SCAN predicts that Mn2C (space group Pnnm, no. 58) (+1.6% [010] uniaxial strain) (remark: doubtful) has a stress along the uniaxial loading direction (positive for tension) of 3.197 GPa.
HSE06 predicts that La2Y2In2O (space group I4/mmm) has a DOS near EF (about ±0.2 eV) of 0.310 states/eV per atom, a GH of 40.13 GPa, a Young's modulus (Voigt–Reuss–Hill average) of 98.98 GPa, an elastic constant C11 of 122.8 GPa, an elastic constant C12 of 48.96 GPa and an elastic constant C13 of 28.92 GPa.
rev-vdW-DF2 gives VMoS2Se2 (space group R3m, no. 160) a volume of 19 Å³ per atom.
PET-OMat-S (machine-learned potential) gives Ti2NbSb (space group P4/mmm) a bulk modulus K of 124 GPa.
r2SCAN+D3(BJ) gives C9H5N (space group P-1, no. 2) (under 0.5 GPa) (remark: without LO-TO splitting) a highest phonon wavenumber at q = 0 (without LO–TO splitting) of 3216 1/cm.
PBEsol gives PtCo4Ni3 (space group Pmm2, no. 25) a bulk modulus K of 239 GPa.
HSE06 gives CsGeSbBr6 (space group P312) an enthalpy of formation of -1.0 eV/atom.
r2SCAN predicts that LaIrPdSb2 (space group P4/nmm, no. 129) (-3% [001] uniaxial strain) has an average transverse strain of 1.278 %.
PBEsol+SOC gives Pt4PdNi5 (space group P4/mmm, no. 123) a DOS near EF (about ±0.2 eV) of 1.573 states/eV per atom, a highest spin magnetic moment among all atomic sites of 0.684 μ_B and a maximum on-site orbital magnetic moment (absolute value) of 0.070 μ_B.
HSE06 predicts that La4Ru4AlGa (space group C2, no. 5) (under biaxial strain of +2.4% in the (100) plane, other dimensions fixed) has a theoretical Eg of 0.0 eV.
DD-RSH-CAM gives MgC2 (magnesium acetylide) (space group P4_2/mnm, no. 136) (ε_biax = +1.6% in the (001) plane) a theoretical minimum vertical band gap of 4.942 eV and a median energy of optical excitations of 8.996 eV.
PBEsol+DMFT gives Ti2Ag (space group I4/mmm) (+1.5% uniaxial strain along [100], other dimensions held) a theoretical Eg of 0.0 eV.
LDA gives Hf2NbGa2 (space group P4/mbm, no. 127) a DOS near EF (about ±0.2 eV) of 0.873 states/eV per atom.
WC predicts that Ca2Pb3O8 (space group C2/m, no. 12) has a me* of 0.34 mₑ.
TPSS gives Sn2Cd3S3Se2 (space group R3m, no. 160) (remark: doubtful: it includes the strain energy of another functional's geometry) an enthalpy of formation of -0.4 eV/atom.
rev-vdW-DF2 predicts that CrBi3Se6S2 (space group C2/m, no. 12) (remark: doubtful: it relaxed to a cell whose proportions differ from the given one's by over 8%) has an enthalpy of formation of -0.2 eV/atom.
HLE16 predicts that MgHg2STe2 (space group Cm, no. 8) has a theoretical minimum vertical band gap of 0.875 eV.
r2SCAN gives IrNiFe2Ag3 (space group Cm, no. 8) a mass density of 11.09 g/cc, a mean nearest-neighbour distance of 2.558 Å, a cell parameter a of 11.69 Å, a cell parameter along the b axis of 2.799 Å, a c of 6.788 Å and a β (conventional cell) of 112.2 degrees.
GW (G0W0@r2SCAN) predicts that BeZnSiGeAs4 (space group C2) (I-4 order) has a theoretical Eg of 1.4 eV.
r2SCAN+rVV10 predicts that SnGeSe3 (space group P-31m) has a DOS near EF (about ±0.2 eV) of 0.400 states/eV per atom.
optB88-vdW predicts that Ru2N (space group I4_1/amd, no. 141) has a DOS near EF (about ±0.2 eV) of 1.251 states/eV per atom.
PET-MAD-S 1.6 (machine-learned potential) gives Y3Lu3Al2N (space group Fmm2) an enthalpy of formation of -0.7 eV/atom.
PBEsol gives Hf4CuAg3Ge8 (space group I-42m, no. 121) a DOS near EF (about ±0.4 eV) of 0.366 states/eV per atom.
OFR2 predicts that SbGaO3 (space group Cm, no. 8) has a theoretical Eg of 2.6 eV.
PBEsol gives AgCu2Al (space group Pm, no. 6) (+2.4% [010] uniaxial strain) a volume of 14 Å³ per atom.
EAM (force field) predicts that TaTi4W5 (space group P4/mmm, no. 123) has a bulk modulus K of 230 GPa.
r2SCAN predicts that α-titanium aluminum carbide 312 (ε_biax = -1% in the (11-20) plane) has a volume of 12 Å³ per atom.
SevenNet-0 (machine-learned potential) predicts that MgTaRh2 (space group P4/mmm, no. 123) (remark: doubtful: it relaxed to a cell whose proportions differ from the given one's by over 8%) has an enthalpy of formation of -0.7 eV/atom.
HSE06 predicts that CaNaAuGeS4 (space group C2, no. 5) (under biaxial strain of -4.5% in the (010) plane, other dimensions fixed) (remark: doubtful: two programs disagree under PBEsol) has an E_strain of 32.73 meV atom⁻¹.
rVV10 gives MnMo7 (space group P4/mmm, no. 123) a DOS near EF (about ±0.2 eV) of 0.842 states/eV per atom, a spin polarization ratio near the Fermi energy of 31.80 % and a highest spin magnetic moment among all atomic sites of 1.954 μ_B.
BLYP gives SnHg3S4 (space group P-43m, no. 215) a minimum optical phonon frequency ω_min at the Γ point (imaginary modes negative) of 20.68 1/cm and an optical anisotropy Δn (ne − no) of 0.000.
r2SCAN gives In2Al2P3Sb (space group Cm, no. 8) a me* of 0.17 mₑ.